Computed values

* tetragonal CsAuBr3 perovskite: r2SCAN + spin-orbit coupling (remark: The undoped crystal's own electrons and holes change the coefficient by 10 μV/K or more up to 10¹⁹ per cm³ at 600 K and up to 10¹⁹ at 900 K, and the second set's often at heavier doping and lower temperature too. Those values hang on the gap, and on giving electrons and holes the same relaxation time. r2SCAN usually makes a gap too narrow. HSE06 gives these bands a gap of 0.72 eV) undoped Seebeck coefficient (a, 300 K) -56 μV/K, undoped Seebeck coefficient (a, 600 K) -36 μV/K, undoped Seebeck coefficient (a, 900 K) -25 μV/K, undoped Seebeck coefficient (c, 300 K) 844 μV/K, undoped Seebeck coefficient (c, 600 K) 515 μV/K, undoped Seebeck coefficient (c, 900 K) 395 μV/K
* ordered Sb2Se1.5S1.5 in P21/m: HSE06 + spin-orbit coupling undoped Seebeck coefficient (best conducting, 900 K) -673 μV/K, undoped Seebeck coefficient (second, 900 K) -168 μV/K, undoped Seebeck coefficient (third, 900 K) -109 μV/K